transition-state theory on HSE06-D3(BJ)//r²SCAN+rVV10 run on low-cristobalite SiO2(101) carrying 4.9 single (Q³) SiOH groups per 100 Å², reaction La-O-H* + AlMe3 → La-O-AlMe2* + CH4 (next cycle's ligand exchange; following O-H* + LaCp3 → O-La(C5H5)2* + CpH and then O-La(C5H5)2* + H2O → O-La(C5H5)(OH)* + CpH and then O-La(C5H5)(OH)* + H2O → O-La(OH)2* + CpH; the grafted La is bonded to two O and two OH of the surface), computational cell spanning 1.63 nm^2 (remark: r2SCAN+rVV10 missed its lab check on barriers; the starting surface has a lower form) finished: log10 of the rate constant of crossing the barrier in s⁻¹ (from the adsorbed state, 100 °C) = -0.5, log10 of the rate constant of crossing the barrier in s⁻¹ (from the adsorbed state, 200 °C) = 2.5, log10 of the rate constant of crossing the barrier in s⁻¹ (from the adsorbed state, 300 °C) = 4.5, log10 of the rate constant of crossing the barrier in s⁻¹ (from the adsorbed state, 400 °C) = 5.9